First-principles data

compound, space group, method, theoretical electronic band gap [eV]
PtO(PO4), C2/c, r²SCAN, 0.00
TlPuSn2Br8, P2/m, HSE06, 2.56
SrMn(PO4)2, C2/m, GW (G₀W₀@r²SCAN), 3.82
C13H12AgN3O3, P-1, HSE06, 3.21